First-principles data

| crystal | case | functional | remark | result |
|---|---|---|---|---|
| free-standing (001) slab of polar orthorhombic (Pca21) ZrO2 with 6 cation layers | polar axis ∥ c, per 1×2 cell of 53 Å²: 2 OH⁻ on the positive face, 2 H⁺ on the negative face, 2 Ga-for-Zr substitutions, 1 O vacancy, with Ga in the surface cation layer at the positive end of the polarization | r²SCAN on r²SCAN+rVV10 geometries | the same calculation in r2SCAN+rVV10 missed its lab check; includes a lasting rearrangement of the host; the doped film is only metastable with the dopants in the middle; includes a rearrangement of a face with the dopants in the middle | segregation energy from the film's middle (negative if favorable) -0.563 eV per Ga |
| bare (0001) β-Si3N4 | C atom (in C3H7O; bonded to 3 H and C; one of 2 alike) of reacted AlMe2(OiPr) (split into Al (on N), 2 × CH3 (on Si) and C3H7O (on Si)), coverage = 0.67/nm2 | r²SCAN+rVV10 | the surface is metastable, as it has a lower form; other products may be lower | bond length C-H 1.09 Å; bond length C-C 1.51 Å; height above the adsorbate-free surface's top heavy atom 2.1 Å |